Computed values

According to binary-encounter-Bethe (BEB) theory on G0W0 levels//ωB97X-D3(BJ), gaseous PH(tBu) (name: (tert-butyl)hydridophosphorus) (remark: this method missed its lab check) has a maximum total electron ionization cross section σ_max of 16.1 Å².